DFT results

Q: What does r²SCAN give for Sc6Rh5Zn (Immm, No. 71)?
A: The colour CIELAB (L*) is 71, the colour CIELAB (a*) is 8, the colour CIELAB (b*) is 15 and the colour CIELAB (C*) is 17.

Task: estimate the r²SCAN result for LiHgCdF6 (P312, No. 149).
Answer: states at Fermi level with spin-orbit coupling 0.19 per eV per atom

Q: What does r²SCAN give for Mn5Sn (Cmmm, No. 65)?
A: The states at Fermi level with spin-orbit coupling is 0.48 per eV per atom.

Task: estimate the HSE result for Eu3SbO6 (R-3, No. 148).
Answer: calculated band gap 0.00 eV

Q: What does r²SCAN+SOC give for Na2ZnCl2F2 (C2/m, No. 12)?
A: The r2SCAN gap with the coupling is 5.10 eV.

Q: What does r²SCAN give for La8Ga2Sb (C2/m, No. 12)?
A: The width of hyperbolic range is 0.00 eV and the mean interband ε2 from 800 to 2500 nm is 49.

Q: What does r²SCAN give for CmPt2 (Fd-3m)?
A: The states at the Fermi level per eV per atom of its element (Cm 6d) is 0.34, the states at the Fermi level per eV per atom of its element (Cm 5f) is 0.097 and the states at the Fermi level per eV per atom of its element (Pt 5d) is 0.19.

Task: estimate the r²SCAN result for Sc4IrAl3 (Pmmm, No. 47).
Answer: mean interband ε2 from 800 to 2500 nm 26